First-principles data

DFT (LDA) gives the (100) facet of yttrium nickel zinc silicide (YNiZnSi$_{2}$) (I$\bar{4}$m2) (3.9 Å slab) an E$_{vac}$ − E$_{F}$ of 3.7 eV.
DFT (LDA) gives intermetallic Nb$_{2}$Mo (I4/mmm) a density of states within about 0.2 eV of the Fermi energy of 0.911 states/eV per atom and an average band velocity magnitude at E$_{F}$ of 5.272 10⁵ m/s.
PET-OMAD-S+D3(BJ) (machine-learned potential) predicts that CuAgCdSiS$_{2}$Te$_{2}$ (C2) has a mixing enthalpy with respect to Fmm2 Cu$_{2}$CdSiS$_{2}$Te$_{2}$ and Fmm2 Ag$_{2}$CdSiS$_{2}$Te$_{2}$ of -1.424 meV atom⁻¹.
DFT-r2SCAN gives intermetallic HfZrSn(10$\bar{1}$0) (P$\bar{6}$2m) (6.7 Å slab) a density of states within about 0.2 eV of the Fermi energy of 1.271 states/eV per atom.